We ran r2SCAN+rVV10 on a single fluorine atom on the (100) face of aluminum (remark: this method missed its lab check on barriers) and found that its hopping diffusion barrier in the easiest direction is 0.221 eV. We ran RPBE on a single B adatom on clean ZrN(100) (remark: the same calculation in r2SCAN+rVV10 missed its lab check on barriers; the program warned about an electronic state) and found that its hopping diffusion barrier in the easiest direction is 2.094 eV. We ran RPBE on a single magnesium atom on the (0001) face of osmium (remark: the same calculation in r2SCAN+rVV10 missed its lab check on barriers) and found that its hopping diffusion barrier in the easiest direction is 0.088 eV. When isolated Sn adatom on an h-BN monolayer is calculated with r2SCAN+rVV10 (remark: this method missed its lab check on barriers), the hopping diffusion barrier in the easiest direction is 0.205 eV.